* diamond cubic Si in Fd-3m, Sb on Si's site next to a vacancy of Si, charge -2, spin 1/2, about D3d symmetry, nucleus: Si with 4 Si at 2.35 to 2.36 Å, 3.92 Å from the atom with the most spin, mean of 12 alike: PBEsol on HSE06 geometries (remark: probably depends on the cell's size; sensitive to the k-mesh; rough, as it's sensitive to the k-mesh; the isotropic part lacks core polarization) ²⁹Si isotropic hyperfine coupling constant -8.46 MHz, axial spin-dipolar term b of the ²⁹Si A-tensor (A∥ = a_iso + 2b) -0.43 MHz
* amorphous phase of InGaZnO₄ (270 K/ps quench), O atom (bonded to 1 In, 1 Ga and 1 Zn; 3.54 Å from the defect) at an O vacancy holding one H (charge +1; as H on metal; the missing O was bonded to 2 In, 1 Ga and 1 Zn; nearest metals Ga at 1.8 Å, Zn at 2.2 Å, In at 2.6 Å, In at 2.8 Å and Ga at 3.3 Å): HSE06 on r2SCAN geometries (remark: such values missed their lab check; a learned potential made the glass) ¹⁷O quadrupolar coupling constant C_Q 5.41 MHz
* amorphous SiO₂ with 4.1 OH per 100 Å² of surface, reaction O-[C6H15Si]* + Ru(EtCp)2 → O-Ru(EtCp)* + [C6H15Si]EtCp (Ru(EtCp)2 = bis(ethylcyclopentadienyl)ruthenium) at a full inhibitor layer of butyl(dimethylamino)dimethylsilane (bound by SiMe2(nBu)(NMe2) + H* → SiC6H15* + C2H7N; 2.1 per nm²), less one molecule per cell,, 1.45 nm² supercell, gas pressure 10 Pa: transition-state theory on optB88-vdW//r2SCAN+rVV10 (remark: not checked against measurements; a higher saddle may lie on the way; from a constrained structure, not a true saddle; one patch of a glass that a learned potential made; the slab has a lower form; with estimated vibrations) log10 of net reaction events per site per second at 150 °C, disregarding competing reactions -37.0, log10 of net reaction events per site per second at 250 °C, disregarding competing reactions -28.9, log10 of net reaction events per site per second at 350 °C, disregarding competing reactions -24.6
* the reaction NH3* → NH2* + H* on Mo(110) precovered with 1.7 (CH3)3CN per nm², 1.75 nm² cell: rev-vdW-DF2 (remark: this method missed its lab check on clean surfaces' barriers; the clean surface's cell may differ in width) ΔE_a,app (covered − clean), with gas-phase reference states 0.01 eV
* the gas-phase dissociative ionization e⁻ + ZnMe(NHtBu) → ZnMe + NHtBu⁺ (rearranged) + 2 e⁻: r2SCAN-D4//ωB97X-D3(BJ) (remark: not checked against measurements) 0 K thermochemical threshold energy 8.21 eV
* organosilicate glass (SiCOH) with one methyl group to three Si (modelled as Si30C10O55H30), reaction Si-O + NH3 → Si-NH2 + H-O of one molecule with one Si-O bond, at one 1.6 Å bond picked as typical, with the attacked Si bonded to 4 O, and the leaving O to 2 Si at an angle of 153° to the bond: transition-state theory on r2SCAN+rVV10 (remark: not checked against measurements; the glass is a bond-switching model; may be several orders of magnitude too high; rough, as the saddle's unstable mode wasn't resolved; no tunnelling or back reaction) decadic logarithm of the rate coefficient in s⁻¹ for a molecule in the site neighbouring the bond at 25 °C 4.1, log10 of the reaction rate per bond in s⁻¹ at 25 °C, in equilibrium with the gas at 1 bar -26.5
* surface reaction CH₃CH(CH₃)CH₂C(CH₃)CH₃_ads → CH₃CH(CH₃)CHC(CH₃)CH₃_ads + H_ads on single-crystal Ru(10-15): optB88-vdW//rev-vdW-DF2 (remark: the same calculation in rev-vdW-DF2 missed its lab check) transition-state energy relative to the adsorbed reactant 0.09 eV
* α-Si3N4 in P31c, Li on Si's site, on the 6c site with 4 N neighbours at a mean 1.74 Å: r2SCAN with HSE06 band edges + a polaron self-interaction correction (remark: an unsure finite-size correction; a charge may not be stable; the host's gap may be too narrow) transition level ε(2-/3-) measured from the VBM 2.88 eV, transition level ε(2-/3-) measured down from the CBM 3.26 eV
* hydroxylated m-HfO₂(-111) with terminal and bridging OH coverages of 2.3 and 2.3 nm⁻², surface Hf atom (bonded to 6 O, and to N of the adsorbate; 1.7 Å below the adsorbate-free surface's top heavy atom; one of 2 alike) beside the adsorbed product of the step O-Hf(NMe2)3* → O-Hf(NMe2)(NMeCH2)* + HNMe2 (earlier: Hf(NMe2)4 binds at O-H and loses NMe2 as HNMe2), surface coverage 0.76 nm⁻²: r2SCAN+rVV10 (remark: the product may have lower forms) d_min(Hf–O) 2.08 Å, d_max(Hf–O) 2.30 Å, Hf(surface)-N(adsorbate) bond distance 2.27 Å
* H/O/TiN(111) with a full O layer on the next-layer N sites and an H:O ratio of 1:3, H sitting on O, reaction O-H* + HfCl4 → O-HfCl3* + HCl, 0.93 nm² supercell: r2SCAN+rVV10 (remark: other bonds change too) d_Hf-O (new bond, product state) 2.24 Å